DFT results

| crystal | symmetry | theory | result |
|---|---|---|---|
| La2Au3Zn3Sb2 | P-4m2 | r²SCAN | density 9.64 g/cm³; energy above competing phases 128 meV/atom; cohesive energy 3.39 eV/atom; states at Fermi level 0.44 per eV per atom |
| TlAuTe | P213 | r2SCAN+rVV10 | density 9.80 g/cm³; energy above competing phases 59 meV/atom; cohesive energy 3.04 eV/atom |